DFT results

[LDA] K3NbO8 in I-42m, No. 121, neutral O monovacancy (3-fold site), 24-atom supercell, referenced to the pure elements (remark: doubtful: it includes the strain energy of another functional's geometry): defect formation energy = 0.45 eV
[WC] Al2Ni in P-3m1, No. 164, (11-20) slab, 9.7 Å thick layer: work function = 4.37 eV
[PET-OMAD-S (machine-learned potential)] Mg3ZnSi4N8 in P1, No. 1: bulk modulus = 177 GPa
[GGA-PBEsol] ordered Ta0.5Nb0.5As in Imm2, No. 44, (010) slab, 6.9 Å thick layer: surface energy = 2.48 J/m²